Compound, Case, Method, Remark, Change in the vacuum energy level from the adsorbate-free to the adsorbate-covered surface [eV]
"dried amorphous SiO₂ substrate with exposed, strained silicon sites and 1.4 × 10¹⁴ free OH groups per cm²", "reacted SiHMe3 (split into C3H9Si (on O) and H (on Si)), surface coverage 0.69 nm⁻²", r²SCAN on r²SCAN+rVV10 geometries, "one small patch, and a learned potential made the glass; the surface is metastable, as it has a lower form; other products may be lower", -0.35
"hydroxylated α-Al2O3(0001), with 15.3 bridging OH per nm²", "intact adsorbed GeF4, coverage 0.73 per nm²", r²SCAN on r²SCAN+rVV10 geometries, -, 1.12
"hydroxylated monoclinic HfO2(-111), with 2.3 terminal OH and 2.3 bridging OH per nm²", "adsorbed product of the step O-H* + HfCp2Me2 → O-Hf(C5H5)2Me* + CH4, coverage 0.76 per nm²", r²SCAN on r²SCAN+rVV10 geometries, the product may have lower forms, -0.53